DFT results

We ran DFT-r2SCAN on fluorine at the Σ5 (310)[001] symmetric tilt grain boundary in fcc copper (most stable site, one solute atom per 0.81 nm²) and found that its r_min(F–Cu) measured from the solute is 2.04 Å, its net Bader charge of the F solute is -0.77 e and its Voronoi polyhedral volume of the F solute atom is 12.5 Å³.